DFT results

monoclinic Nb2Se3 in P21/m, (100) biaxial strain, ε = +2.4% / r2SCAN / longest Se–neighbour distance in the first coordination sphere: 3.103 Å / strain component in the direction normal to (100): -1.396 %